DFT results

Crystal, System, Method, Remark, Initial-state energy EIS referenced to the isolated neutral passivated dangling bond and H2S(g) [eV]
"Si dangling bond (Ge, O, Si back bonds) near the interface in HfO2/SiO2/Si0.75Ge0.25(001) strained to match Si", "0.6 Å into the Si0.75Ge0.25 from interface 1, the upper (001) face of Si0.75Ge0.25 against SiO2, total charge 0, reaction: Si-H + H2S → Si-SH + H2", HSE06 hybrid DFT, one path at one site in one model; the molecule starts bonded to another atom; an end point may not be fully relaxed; the reactants have a lower arrangement; not checked against measurements, -0.74